Compound, Symmetry, Case, Theory, Remark, Result
Co4GaSe8, F-43m, -, HSEsol, -, density of states within about 0.4 eV of the Fermi level 0.317 states/eV per atom
Ag3Ga, Pm-3m, -, DFT-PBEsol, -, density of states within about 0.4 eV of the Fermi level 0.328 states/eV per atom
Ba3NaO9Ru2, P-3m1, "Na(Ba)^0 defect (site 1 of 2), 30-atom cell", DFT-PBEsol, -, density of states within about 0.4 eV of the Fermi level 0.575 states/eV per atom
FeP (iron monophosphide), C2/m, -, DFT (r2SCAN), -, density of states within about 0.4 eV of the Fermi level 0.577 states/eV per atom; shear modulus (Hill average) 96.32 GPa; Young's modulus (Hill average) 251.1 GPa; Poisson's ratio (Hill average) 0.303; longitudinal speed of sound in a polycrystal 7.311 km/s; transverse speed of sound in a polycrystal 3.885 km/s
AsCu2S4Zn, I-42m, "P(S) defect, 1 in 16", r2SCAN+SOC, -, density of states within about 0.4 eV of the Fermi level 0.277 states/eV per atom
Cu3O2Se2Sr2, I4/mmm, "V(Cu)^0 defect (4-fold site), 36-atom cell", SG4, "doubtful: a missing or small moment may come from starting with too little spin, or none", density of states within about 0.4 eV of the Fermi level 0.303 states/eV per atom
AgCu4Ti, F-43m, "V(Cu)^0 defect, 24-atom cell", optB86b-vdW, -, density of states within about 0.4 eV of the Fermi level 0.630 states/eV per atom
S2Se2SnV, Pm, "Bi(Sn) defect (next to 1 S and 5 Se), 12.5% Bi", r2SCAN+D3(BJ), "doubtful: the cells may differ in a second way, such as a distortion that only some of them made, so their differences needn't come from the stated change", density of states within about 0.4 eV of the Fermi level 0.385 states/eV per atom; spin polarisation near the Fermi level 61.40 %; net spin moment of the cell 7.218 μB; largest spin moment on one atom 1.384 μB
Y4SiAs2Se, I-4m2, "Sb substituting for Se, 1 in 8", rev-vdW-DF2, -, density of states within about 0.4 eV of the Fermi level 0.248 states/eV per atom
Ir3Ti4, P63/m, "C(i)^0 defect, 28-atom cell", hybrid DFT (HSE06), -, density of states within about 0.4 eV of the Fermi level 0.527 states/eV per atom
LaNRhSi, P4/nmm, "Si(Rh)^0 defect, 32-atom cell", DFT-PBEsol, -, density of states within about 0.4 eV of the Fermi level 0.363 states/eV per atom
Co5MoNbW, Amm2, "Mo(W)^0 defect, 32-atom cell", DFT (r2SCAN), -, density of states within about 0.4 eV of the Fermi level 0.888 states/eV per atom; spin polarisation near the Fermi level -8.40 %; net spin moment of the cell 15.35 μB; largest spin moment on one atom 1.428 μB
Bi4Rh, C2/m, "N(i)^0 defect, 30-atom cell", DFT-PBEsol, -, density of states within about 0.4 eV of the Fermi level 0.505 states/eV per atom
Co2NiRu, P-6m2, "In(Ru) defect, 1 in 9", DFT (r2SCAN), -, density of states within about 0.4 eV of the Fermi level 0.968 states/eV per atom; spin polarisation near the Fermi level -34.51 %; net spin moment of the cell 44.13 μB; largest spin moment on one atom 2.000 μB
ordered Hf0.5Ti0.5C, R3m, "B(C) defect (site 7 of 8), 4.17% B", DFT-PBEsol, -, density of states within about 0.4 eV of the Fermi level 0.175 states/eV per atom
Au3V, I4/mmm, -, r2SCAN-L, -, density of states within about 0.4 eV of the Fermi level 0.769 states/eV per atom; largest spin moment on one atom 2.337 μB
Fe6P4Zr, P-6m2, "V(P)^0 defect (9-fold site), 33-atom cell", DFT (r2SCAN), doubtful, density of states within about 0.4 eV of the Fermi level 0.539 states/eV per atom; spin polarisation near the Fermi level -38.02 %; net spin moment of the cell 20.12 μB; largest spin moment on one atom 2.507 μB
C15b MgNi4Y, -, "Ni(Y)^0 defect, 24-atom cell", DFT (r2SCAN), -, density of states within about 0.4 eV of the Fermi level 0.981 states/eV per atom
L12 PtNi3, Pm-3m, -, r2SCAN+rVV10, -, density of states within about 0.4 eV of the Fermi level 1.124 states/eV per atom; spin polarisation near the Fermi level -72.16 %; largest spin moment on one atom 0.894 μB
Ge3HfPd3Sc2, Amm2, "Sc(Pd)^0 defect (4-fold site), 36-atom cell", r2SCAN+SOC, -, density of states within about 0.4 eV of the Fermi level 0.481 states/eV per atom
BaPtIrGe2, I-4m2, "neutral Ir interstitial, 25-atom cell", rev-vdW-DF2, -, density of states within about 0.4 eV of the Fermi level 0.370 states/eV per atom
NaZnSb (sodium zinc antimonide), P4/nmm, "Zn(Na)^0 defect, under -1.5% of biaxial strain in the (001) plane, 24-atom cell", TPSS, -, density of states within about 0.4 eV of the Fermi level 0.183 states/eV per atom
HfNiGa, P-62m, -, DFT (r2SCAN), -, density of states within about 0.4 eV of the Fermi level 0.350 states/eV per atom
La6RhTe2, P31m, -, hybrid DFT (HSE06), -, density of states within about 0.4 eV of the Fermi level 0.787 states/eV per atom
WAs2 (tungsten diarsenide), C2/m, "K(i)^0 defect, 36-atom cell", r2SCAN+rVV10, -, density of states within about 0.4 eV of the Fermi level 0.389 states/eV per atom
As4HfPd4Zr2, P1, "As(Zr)^0 defect (15-fold site), 33-atom cell", DFT (r2SCAN), -, density of states within about 0.4 eV of the Fermi level 0.252 states/eV per atom
Sc3SiC, Pm-3m, "Pb substituting for Si, 1 in 8", WC, -, density of states within about 0.4 eV of the Fermi level 0.434 states/eV per atom
Al4Mo, Cm, "Pt(Mo) defect (10-fold site), 1 in 6", DFT (r2SCAN), -, density of states within about 0.4 eV of the Fermi level 0.272 states/eV per atom
Ga2ZnZr, P4/mmm, -, DFT-PBEsol, -, density of states within about 0.4 eV of the Fermi level 0.273 states/eV per atom
Ta2Nb2W7Mo, P3m1, "neutral Nb vacancy (14-fold site), 36-atom cell", rMS-RPBEl, -, density of states within about 0.4 eV of the Fermi level 0.558 states/eV per atom
AuLa2Ni3Pd3, Cm, -, DFT-PBEsol, -, density of states within about 0.4 eV of the Fermi level 0.764 states/eV per atom
Pt2SSe7Ti2, P3m1, -, HSE06+D3(BJ), "doubtful: the average over energy may be far from the value at the Fermi level itself, and can even change the other way", density of states within about 0.4 eV of the Fermi level 0.170 states/eV per atom